Computed values

| formula | symmetry | system | theory | remark | result |
|---|---|---|---|---|---|
| amorphous HfO2 with a surface OH density of 6.7 nm⁻² | - | C atom (bonded to 3 H and N; one of 8 alike) of intact adsorbed Sn(NMe2)4, θ = 0.84 nm⁻² | HSE06 ΔSCF on r2SCAN+rVV10 geometries | not checked against measurements; one small patch, and a learned potential made the glass; at best metastable, as a reacted form is lower; a bond of the surface opens | C 1s core-electron binding energy shift (ΔCEBE) relative to C attached to 3 H and one N in gaseous Sn(N(CH3)2)4 -0.46 eV |
| clean (110) surface of RuAl | - | C atom (bonded to 3 H and C) of intact adsorbed BuSH, θ = 1.00 nm⁻² | PBEsol ΔSCF on r2SCAN+rVV10 geometries | not checked against measurements; at best metastable, as a reacted form is lower | core-level C 1s binding-energy shift (relative to C bonded to 3 H and C in gaseous BuSH, after adding the adsorbate-free surface's work function) -1.40 eV |
| silanol-terminated SiO2 (α-cristobalite, (101) face) with 4.9 single ≡Si–OH sites per nm² | - | C atom (in C12H15HfO; bonded to 3 H and C; one of 2 alike) of the adsorbed product of the step O-Hf(MeCp)2(OMe)* + H2O → O-Hf(MeCp)2(OH)* + MeOH (earlier: Hf(MeCp)2Me(OMe) binds at O-H and loses Me as CH4), θ = 0.61 nm⁻² | HSE06 ΔSCF on r2SCAN+rVV10 geometries | not checked against measurements; the product may have lower forms | core-level C 1s binding-energy shift (relative to C bonded to 3 H and C in gaseous Hf(MeCp)2Me(OMe)) 0.25 eV |
| clean (110) surface of GaAs | - | C atom (in C2H6N; bonded to 3 H and N; one of 2 alike) of the adsorbed product of the step Hf(NMe2)4 → Hf(NMe2)3* + NMe2*, θ = 0.74 nm⁻² | HSE06 ΔSCF on r2SCAN+rVV10 geometries | not checked against measurements; the product may have lower forms | ΔE_B(C 1s) vs. C bonded to 3 H and 1 N in Hf(NMe2)4(g) -1.01 eV |
| clean Mo(110) surface | - | C atom (in C3H9Si; bonded to 3 H and Si) of reacted SiMe3Cl (split into C3H9Si (on Mo) and Cl (on Mo)), θ = 0.89 nm⁻² | RPBE ΔSCF on r2SCAN+rVV10 geometries | not checked against measurements; other products may be lower | C 1s core-electron binding energy shift (ΔCEBE) from C attached to 3 H and one Si in an isolated Si(CH3)3Cl molecule after adding the work function of the surface without adsorbate -1.81 eV |
| SiO2 on (1-100) 4H-SiC | - | C atom (bonded to 3 Si at 1.78 to 1.79 Å; 0.0 Å from the defect's centre; 0.2 Å into the 4H-SiC from the interface) at a C dangling bond (backed by three Si) (charge -1; 0.2 Å into the 4H-SiC from the interface) in a stack | HSE06 ΔSCF | atoms' shifts narrowly missed their lab check; one small model of the interface | C 1s core-level shift relative to the same atom in the defect-free structure -2.51 eV |
| TiN(111) covered by 2/3 ML O + 1/3 ML OH, both on the N sites that continue the bulk lattice | - | C atom (in C6H19N2Si, which has no bond to the surface; bonded to 3 H and Si; C-Si 1.87 Å) of reacted SiMe2(NMe2)2 (turned into C6H19N2Si (with H from the slab, with no bond to the surface)), θ = 1.08 nm⁻² | r2SCAN ΔSCF on r2SCAN+rVV10 geometries | not checked against measurements; an idealized termination; other products may be lower; a charge-transfer final state, so the main line may lie higher | ΔBE(C 1s) vs. C bonded to 3 H and Si in Me2Si(NMe2)2(g) after adding Φ of the adsorbate-free surface 0.29 eV; final-state (screening) part of the C 1s shift (relative to C bonded to 3 H and Si in gaseous SiMe2(NMe2)2, after adding the adsorbate-free surface's work function) -1.63 eV |
| clean α-Al2O3(0001) slab | - | C atom (bonded to 3 H and C; one of 2 alike) of intact adsorbed AlMe2(OiPr), θ = 0.73 nm⁻² | PBEsol ΔSCF on r2SCAN+rVV10 geometries | not checked against measurements; at best metastable, as a reacted form is lower | chemical shift of the C 1s binding energy against C with 3 H and one C as neighbours in the free AlMe2(OiPr) molecule -0.30 eV |
| (2×2)-O_fcc/Ir(111) at θ_O = 0.25 | - | C atom (bonded to H, 2 C and Pt; one of 3 alike) of intact adsorbed Pt(MeCp)Me3, θ = 0.98 nm⁻² | PBEsol ΔSCF on r2SCAN+rVV10 geometries | not checked against measurements | core-level C 1s binding-energy shift (relative to C bonded to H, 2 C and Pt in gaseous Pt(MeCp)Me3, 1.42, 1.43 and 2.33 Å from its heavy neighbours, after adding the adsorbate-free surface's work function) 0.13 eV |
| clean Al(111) surface | - | C atom (in CO; bonded to O, and to Al of the surface) of the adsorbed product of the step Mo(CO)6 → Mo(CO)5* + CO*, θ = 0.91 nm⁻² | PBEsol ΔSCF on r2SCAN+rVV10 geometries | not checked against measurements; the product may have lower forms | chemical shift ΔE_b of the C 1s photoelectron line after adding the work function of the surface without adsorbates, taking C attached to O and Mo in gas-phase Mo hexacarbonyl as zero -3.45 eV |
| (111) face of silicon whose topmost atoms each carry a single hydrogen atom | - | C atom (in C5H3F6O2; bonded to 3 F and C; one of 2 alike) of reacted hexafluoroacetylacetone (enol) (turned into C5H3F6O2 (with H from the slab, on Si)), θ = 0.87 nm⁻² | r2SCAN ΔSCF on r2SCAN+rVV10 geometries | not checked against measurements; other products may be lower; less sure, as electrons probably drifted into a level that the hole pulls down | chemical shift of the carbon 1s binding energy relative to carbon bound to 3 F and C in Hhfac vapour, with its heavy neighbours 1.34, 1.34, 1.34 and 1.52 Å away -2.06 eV; final-state (screening) part of the C 1s shift (relative to C bonded to 3 F and C in gaseous Hhfac, 1.34, 1.34, 1.34 and 1.52 Å from its heavy neighbours) -1.07 eV |
| bare NiSi(010), in the setting Pnma, whose b is the shortest axis | - | C atom (in C3H10AlN; bonded to 3 H and N; one of 3 alike) of reacted AlH3(NMe3) (split into C3H11AlN (on Ni and Si) and H (on Si)), coverage 0.89 per nm² | PBEsol ΔSCF on r2SCAN+rVV10 geometries | not checked against measurements; the thin slab distorts; the surface is metastable, as it has a lower form; other products may be lower; the hole is probably overscreened in this small cell | core-level C 1s binding-energy shift (relative to C bonded to 3 H and N in gaseous AlH3(NMe3), after adding the adsorbate-free surface's work function) -0.52 eV |
| beta-silicon nitride | - | H–C defect pair (H_i–C_Si), charge +1, atom: C with 3 N at 1.37 to 1.41 Å, part of the defect | r2SCAN ΔSCF | such values missed their lab check; less sure, as charge may have moved towards the hole | ΔE_B(C 1s) relative to C_Si (q = 0) 0.02 eV; core-hole screening contribution to the C 1s binding-energy shift with respect to substitutional C_Si with charge 0 -0.20 eV |
| (0001) face of ruthenium with 25% of its hcp hollows filled by oxygen in a 2×2 superstructure | - | C atom (bonded to 3 H and Si; C-Si 1.89 Å; one of 2 alike) of intact adsorbed SiMe3(NHSiMe3), θ = 0.99 nm⁻² | PBEsol ΔSCF on r2SCAN+rVV10 geometries | not checked against measurements | core-level C 1s binding-energy shift (relative to C bonded to 3 H and Si in gaseous SiMe3(NHSiMe3), after adding the adsorbate-free surface's work function) -0.88 eV |
| adsorbate-free CoSi2(111) cut to expose an intact Si-Co-Si sandwich layer | - | C atom (bonded to 3 H and N; one of 8 alike) of intact adsorbed Zr(NMe2)4, θ = 0.91 nm⁻² | RPBE ΔSCF on r2SCAN+rVV10 geometries | not checked against measurements | C 1s core-level shift with respect to C bound to 3 H and N in gaseous TDMAZ after adding the adsorbate-free surface's work function -0.26 eV |
| clean W(110) surface | - | C atom (bonded to 3 H and O) of intact adsorbed SiMe3(OMe), θ = 0.88 nm⁻² | r2SCAN ΔSCF on r2SCAN+rVV10 geometries | not checked against measurements | core-level C 1s binding-energy shift (relative to C bonded to 3 H and O in gaseous SiMe3(OMe), after adding the adsorbate-free surface's work function) -0.80 eV; initial-state part of the C 1s shift (relative to C bonded to 3 H and O in gaseous SiMe3(OMe), after adding the adsorbate-free surface's work function) 1.93 eV; final-state (screening) part of the C 1s shift (relative to C bonded to 3 H and O in gaseous SiMe3(OMe), after adding the adsorbate-free surface's work function) -2.73 eV |
| 4H-SiC(0001) with a monolayer of OH (one on each top Si site) | - | C atom (in C5H9N2, which has no bond to the surface; bonded to 3 H and N; one of 2 alike) of reacted 1,3-dimethylimidazol-2-ylidene (turned into C5H9N2 (with H from the slab, with no bond to the surface)), θ = 1.02 nm⁻² | HSE06 ΔSCF on r2SCAN+rVV10 geometries | not checked against measurements; an idealized termination; other products may be lower | core-level C 1s binding-energy shift (relative to C bonded to 3 H and N in gaseous IMe) 0.61 eV |
| clean Rh(111) surface | - | C atom (bonded to 2 H, C and S) of intact adsorbed BuSH, θ = 1.01 nm⁻² | PBEsol ΔSCF on r2SCAN+rVV10 geometries | not checked against measurements; at best metastable, as a reacted form is lower | core-level C 1s binding-energy shift (relative to C bonded to 2 H, C and S in gaseous BuSH, after adding the adsorbate-free surface's work function) -1.06 eV |
| wurtzite AlN | P63mc | C on N's site next to a vacancy of N, charge +2, atom: C with 4 Al at 1.85 to 1.94 Å, part of the defect | r2SCAN ΔSCF | such values missed their lab check | ΔE_B(C 1s) relative to C_N (q = -1) 1.96 eV; initial-state C 1s binding-energy shift with respect to the C_N defect with charge -1 2.22 eV; core-hole screening contribution to the C 1s binding-energy shift with respect to substitutional C_N with charge -1 -0.26 eV |
| clean Cu(111) surface | - | C atom (bonded to 3 H and C; 3.4 Å above the adsorbate-free surface's top heavy atom; one of 2 alike) of intact adsorbed AlEt3, θ = 1.14 nm⁻² | r2SCAN ΔSCF on r2SCAN+rVV10 geometries | not checked against measurements | core-level C 1s binding-energy shift (relative to C bonded to 3 H and C in gaseous AlEt3, after adding the adsorbate-free surface's work function) -1.36 eV; initial-state part of the C 1s shift (relative to C bonded to 3 H and C in gaseous AlEt3, after adding the adsorbate-free surface's work function) 0.64 eV; final-state (screening) part of the C 1s shift (relative to C bonded to 3 H and C in gaseous AlEt3, after adding the adsorbate-free surface's work function) -2.00 eV |
| β-Ga2O3 | C2/m | interstitial C, charge 0, on the O site with 3 Ga at 1.84 to 1.94 Å, atom: C with 1 O at 1.26 Å and 2 Ga at 1.94 to 1.97 Å, part of the defect | r2SCAN ΔSCF | such values missed their lab check; less sure, as charge may have moved towards the hole | ΔE_B(C 1s) relative to C_i (q = +4) -6.86 eV; final-state screening term in ΔE_B(C 1s) relative to C_i(q = +4) -0.66 eV |
| monoclinic HZO (HfZrO4) | #7 | C–C defect pair (C_O–C_O), polar orthorhombic phase, Hf and Zr in alternate (001) planes, charge -2, on the O site with 2 Hf at 2.12 to 2.24 Å and 2 Zr at 2.15 to 2.26 Å and the O site with 2 Zr at 2.03 to 2.16 Å and 1 Hf at 2.13 Å, atom: C with 1 C at 1.52 Å, 3 Zr at 2.16 to 2.74 Å and 1 Hf at 2.24 Å, part of the defect | r2SCAN ΔSCF | such values missed their lab check | ΔE_B(C 1s) relative to C_O (q = -2) 1.79 eV; initial-state C 1s binding-energy shift with respect to the C_O defect with charge -2 1.82 eV; core-hole screening contribution to the C 1s binding-energy shift with respect to substitutional C_O with charge -2 -0.03 eV |
| pristine (001) facet of C54-type TiSi2 | - | C atom (bonded to 3 H and N; one of 6 alike) of intact adsorbed HfCp(NMe2)3, θ = 0.64 nm⁻² | r2SCAN ΔSCF on r2SCAN+rVV10 geometries | not checked against measurements; the thin slab distorts; the surface is metastable, as it has a lower form; partly dissociated, with a bond stretched by over 18%; the hole is probably overscreened in this small cell; a charge-transfer final state, so the main line may lie higher | work-function-corrected C 1s BE shift (adsorbate-free surface Φ added) relative to C coordinated to 3 H and one N in tris(dimethylamino)cyclopentadienylhafnium vapor -0.95 eV; final-state (screening) part of the C 1s shift (relative to C bonded to 3 H and N in gaseous HfCp(NMe2)3, after adding the adsorbate-free surface's work function) -1.49 eV |
| bare amorphous InGaZnO4 | - | C atom (bonded to 3 H and C; C-C 1.53 Å; one of 3 alike) of intact adsorbed SiH3(NiPr2), coverage 0.86 per nm² | PBEsol ΔSCF on r2SCAN+rVV10 geometries | not checked against measurements; one small patch, and a learned potential made the glass; partly dissociated, with a bond stretched by over 18%; at best metastable, as a reacted form is lower; a bond of the surface opens | chemical shift ΔE_b of the carbon 1s binding energy relative to carbon bonded to 3 hydrogen atoms and to carbon in SiH3(NiPr2) vapour 0.66 eV |
| unfunctionalized (10-10) face of ZnO in the wurtzite structure | - | C atom (in C6H18HfN3; bonded to 3 H and N; one of 6 alike) of the adsorbed product of the step Hf(NMe2)4 → Hf(NMe2)3* + NMe2*, θ = 0.75 nm⁻² | HSE06 ΔSCF on r2SCAN+rVV10 geometries | not checked against measurements; the product may have lower forms | ΔE_B(C 1s) vs. C bonded to 3 H and 1 N in Hf(NMe2)4(g) -0.20 eV |